DFT results

Within DFT (r2SCAN), InGaAlBSb4 [Pm] is found to have a density of 5.321 g/cm³, a ⟨d$_{NN}$⟩ of 2.509 angstrom, a lattice constant a of 7.404 angstrom, a cell length b of 4.249 angstrom, a c-axis length of 7.481 angstrom and a lattice angle β of the conventional cell of 109.8 deg. Mn2Al3In [Fmmm] was studied in PET-OMat-S (machine-learned potential), where its aggregate shear-wave velocity V$_S$ equals 3.604 km/s and its Debye temperature derived from elastic moduli equals 461.3 K. trigonal Co$_2$Ga$_2$Ge [P-3m1] was studied in AM05, where its calculated E$_{gap}$ equals 0.00 eV. tetragonal ZrTi$_3$Cu$_4$ [P4mm] was studied in DFT (r2SCAN), where its density equals 6.799 g/cm³, its ⟨d$_{NN}$⟩ equals 2.606 angstrom, its lattice constant a equals 4.454 angstrom, its c-axis length equals 6.020 angstrom and its average Cu-site bond length (14 nearest neighbors) equals 2.824 angstrom.